Simulation summary

When tetragonal VNi6Sn (P4/mmm) is calculated with HSE06 hybrid DFT, the min. optical phonon freq. at Γ (imag. as negative) is 120.4 cm^-1. We ran r²SCAN+D3(BJ) on trigonal TiMo2Se6 (P3m1) (ε_biax = -0.5% in the (0001) plane) and found that its min. optical phonon freq. at Γ (imag. as negative) is 21.24 cm^-1. We ran r2SCAN meta-GGA on monoclinic Ti2Si2O7 (C2/m) (remark: doubtful: it relaxed to a cell whose proportions differ from the given one's by over 8%) and found that its min. optical phonon freq. at Γ (imag. as negative) is -189.6 cm^-1. When monoclinic silica (C2) is calculated with DFT (PBEsol), the min. optical phonon freq. at Γ (imag. as negative) is 48.27 cm^-1, the direction-averaged optical dielectric constant is 2.060 and the polarization-averaged long-wavelength refractive index is 1.435. Measurements on SiO2 (amorphous) find an electronic permittivity of 2.25. Measurements on SiO2 (quartz, P3121) find a refractive index of 1.553 (at 589.3 nm, 293 K). When KNbO3 (P4mm) (+2% uniaxial strain along [001]) is calculated with DFT (PBEsol), the min. optical phonon freq. at Γ (imag. as negative) is -51.04 cm^-1, the direction-averaged optical dielectric constant is 5.513, the polarization-averaged long-wavelength refractive index is 2.348 and the optical birefringence (extraordinary minus ordinary) is -0.279. In experiments on unstrained KNbO3 (Amm2), the electronic permittivity is 4.69 and the refractive index is 2.3. In experiments on unstrained KNbO3 (orthorhombic, Amm2), the size of the birefringence is 0.1789 (single crystal, at 532 nm). When Mn5Fe (P-62m) (+1.12% shear strain between [11-20] and [1-100]) is calculated with MEAM (force field), the min. optical phonon freq. at Γ (imag. as negative) is 113.9 cm^-1. We ran DFT (PBEsol) on tetragonal In4As2PSb (I-4) (ε_biax = +1% in the (001) plane) and found that its min. optical phonon freq. at Γ (imag. as negative) is 48.15 cm^-1. When hexagonal BaPbSe2 (P63/mmc) (lattice parameters set to BaCaSe2 values) is calculated with MACE-MPA-0 (machine-learned potential), the min. optical phonon freq. at Γ (imag. as negative) is 34.32 cm^-1.